Formula; Space group; Case; Functional; Remark; Result
β-Si3N4(0001) with no adsorbed species; -; "band of the rock of CH3 bonded to C (mixed with the rock of CH3 bonded to N; rock of CH2 bonded to C and N; the highest in wavenumber of 4 such; 2 modes per cell) at the reacting site after the step Hf(NEtMe)4 → Hf(NEtMe)3* + NEtMe*, computational cell 1.5 nm² in area"; PBEsol; "not checked against measurements; the product may have lower forms"; infrared intensity I⊥ (per cell, field perpendicular to the surface plane) 4.3 km/mol
p(2×2) asymmetric-dimer reconstruction of clean Si(100); -; "C atom (in C4H10N; bonded to 2 H, N and C; one of 2 alike) of reacted SiH3(NEt2) (split into SiH3 (on Si) and C4H10N (on Si)), adsorbate coverage of 0.85 per nm²"; r2SCAN ΔSCF on r2SCAN+rVV10 geometries; "its lab check passed, but had no case like this; other products may be lower"; C 1s BE (vs. E_vac of the adsorbate-free surface, one-point calibration to experiment) 290.56 eV
WCl6 adsorbed on OH-terminated amorphous HfO2 (6.7 OH nm⁻²); -; not dissociated, surface concentration 0.84E14 cm-2; r2SCAN+rVV10; "one small patch, and a learned potential made the glass; at best metastable, as a reacted form is lower in r2SCAN+rVV10; a bond of the surface opens"; "adsorbate net charge from Bader analysis -0.54 e; E_vac(after adsorption) − E_vac(before adsorption) 1.57 eV"
wurtzite GaN; P63mc; Cd on Ga's site next to a vacancy of N, net spin 1 μB at charge +1 and 0 μB at charge 0; HSE06; "one charge is never the lowest (negative U); such values missed their lab check"; "lattice relaxation energy in charge state +1, starting from the relaxed structure of charge state 0 0.70 eV; Huang–Rhys factor in charge state +1, starting from the geometry of charge state 0 30; effective mode energy in charge state +1, one-dimensional +1/0 configuration coordinate 19 meV; lattice relaxation energy in charge state 0, starting from the relaxed structure of charge state +1 0.85 eV; Huang–Rhys factor in charge state 0, starting from the geometry of charge state +1 31; effective mode energy in charge state 0, one-dimensional +1/0 configuration coordinate 24 meV"
Ti(OiPr)4 adsorbed on Mo(110), with half a layer of O in threefold hollows (2×1); -; coverage 0.55 per nm², intact; r2SCAN+rVV10; at best metastable, as a reacted form is lower in r2SCAN+rVV10; "shortest O-Mo bond length between adsorbate and surface 2.15 Å; shortest Ti-O bond length between adsorbate and surface 2.08 Å; largest change in titanium-oxygen bond length on adsorption 0.201 Å; largest change in carbon-oxygen bond length on adsorption 0.049 Å; largest change in carbon-hydrogen bond length on adsorption 0.031 Å"
H12Si108 model of a-Si:H with 10% H; -; reaction Si-H + H2 → Si-H + H2 of one molecule with one Si-H bond, at one 1.5 Å bond picked as typical, with the attacked Si bonded to H at 1.50, Si at 2.33, Si at 2.35 and Si at 2.48 Å, and the leaving H to 1 Si, with the molecule beside it, before it reacts; r2SCAN+rVV10; a learned potential made the glass; "Si(attacked)–H(leaving) distance 1.50 Å; Si–H attack distance (target atom to the attacking atom of the molecule) 3.02 Å; r(attacking H···transferred H) 0.75 Å; distance d between the departing hydrogen and the hydrogen being transferred 2.12 Å"
amorphous phase of In-Ga-Zn-O with 3:2:1 cation stoichiometry; -; "O atom (bonded to 2 In and 1 Ga; 2.44 Å from the defect) at an O vacancy (charge 0; the missing O was bonded to 2 In and 1 Ga; nearest metals In at 1.8 Å, In at 2.3 Å, Ga at 2.6 Å, Ga at 3.0 Å and Ga at 3.3 Å)"; r²SCAN; "such values missed their lab check; a learned potential made the glass; it may ionize in a larger cell"; "C_Q(¹⁷O) 5.15 MHz; ηQ 0.48"
aqueous cleavage of the Hf-O bond of Hf(OH)3-OZr(OH)3 (a cluster model of doped or mixed HfO2) by water; -; hydrolytic cleavage in neat water with 3 additional explicit waters; ωB97M-V/C-PCM//B3LYP-D4; "this method missed its lab check; the change with temperature is unreliable; the metal has fewer neighbors than in many solids, so may react far more easily than its film; the metal may hold too few waters; ωB97M-V's barriers on metals are below measured ones; forms with a further bridge, which can be much lower, were left out"; "log10 of the per-bond transition state theory rate in s⁻¹ at 80 °C in pure H2O 2.5; log10 of the per-bond transition state theory rate in s⁻¹ at 160 °C in pure H2O 4.2"
Re on W's site in free-standing monolayer WSe2 (2H) under 2% biaxial compression; -; -; HSE06; "a hybrid suits the metal reservoir poorly; not checked against measurements"; neutral defect formation energy referenced to hcp Re and bcc W 1.52 eV
amorphous In-Ga-Zn oxide (In:Ga:Zn = 1:4:1); -; "O atom (bonded to 2 In and 2 Ga; 2.46 Å from the defect) at an O vacancy holding two H (charge +2; as one H on metal and a hydroxyl; the missing O was bonded to 1 In and 2 Ga; nearest metals Ga at 1.6 Å, Ga at 2.0 Å, In at 2.6 Å, Ga at 3.2 Å and Ga at 3.3 Å)"; LAK on r2SCAN geometries; "such values missed their lab check; a learned potential made the glass; the sign means little, as η is near 1"; C_Q(¹⁷O) 1.44 MHz
a-InGaZnO4; -; "O atom (bonded to 1 Ga and 3 Zn; 3.80 Å from the defect) at interstitial H (charge -1; as a hydroxyl; nearest metals Zn at 2.2 Å, Zn at 2.4 Å, In at 2.8 Å, Ga at 2.9 Å and Zn at 3.1 Å)"; LAK on r2SCAN geometries; "such values missed their lab check; a learned potential made the glass; metals trap two of the electrons, and in HSE06 such forms are almost never as stable as charge +1; includes a lasting rearrangement of the glass"; C_Q(¹⁷O) -2.75 MHz
pristine NiSi(010) in the Pnma setting with b as the smallest lattice parameter; -; "surface Si atom (bonded to H, 4 Ni and Si, and to Al of the adsorbate; 0.1 Å below the adsorbate-free surface's top heavy atom) beside intact adsorbed AlH3(NMe3), adsorbate coverage of 0.89 per nm²"; PBEsol ΔSCF on r2SCAN+rVV10 geometries; "its lab check passed, but had no case like this; the thin slab distorts; the surface is metastable, as it has a lower form; at best metastable, as a reacted form is lower"; "silicon 2p3/2 electron binding energy below the Fermi level after calibration against a single experimental peak 99.90 eV; Si 2p3/2 relative binding energy (substrate line set to zero) 0.13 eV"